formula & space group & method & result \\
\hline
CoPt8Cu2 & C2/m & r2SCAN+SOC & orbital moments (spins along b, Co) 0.025 μB; orbital moments (spins along [0.19 0 1], Co) 0.034 μB; orbital moments (spins along [0.19 0 1], Cu) -0.002 μB \\
Ag2Cr2GeS6 & C2/m & r2SCAN+SOC & orbital moments (spins along [1 0 −0.13], Cr) -0.017 μB; orbital moments (spins along b, Cr) -0.019 μB \\
FeGa$_5$Rh$_4$ & No. 123 & r2SCAN+SOC & orbital moments (spins along a, Fe) 0.057 μB \\
Co$_5$Fe & No. 65 & r2SCAN+SOC & orbital moments (spins along a, Fe) 0.051 μB; orbital moments (spins along c, Fe) 0.051 μB \\
MgMnPt$_2$ & No. 139 & r2SCAN+SOC & orbital moments (spins along c, Mn) 0.029 μB; orbital moments (spins along a, Mn) 0.023 μB \\
Ga$_2$IrNi$_9$ & No. 123 & r2SCAN+SOC & orbital moments (spins along c, Ir) 0.119 μB; orbital moments (spins along a, Ir) 0.165 μB \\
NiRh$_2$Sb & No. 59 & r2SCAN+SOC & orbital moments (spins along c, Rh) 0.010 μB; orbital moments (spins along a, Rh) 0.007 μB \\
Co$_5$Ga$_4$La$_2$ & No. 69 & r2SCAN+SOC & orbital moments (spins along a, La) -0.019 μB \\